Task: estimate the HSE06 result for barium strontium cadmium nitride (BaSrCd₄N₄) in C2/m, no. 12 (remark: doubtful: it includes the strain energy of another functional's geometry).
Answer: excess enthalpy over a mechanical mixture of P3̄m1 SrCd₂N₂ and P3̄m1 BaCd₂N₂ 9.487 meV/atom